{"formula": "SiH on the (100) surface of iridium", "xc": "rev-vdW-DF2", "shortest Si–Ir bond length between adsorbate and surface [angstrom]": 2.44, "Si–H bond length in the adsorbate [angstrom]": 1.50}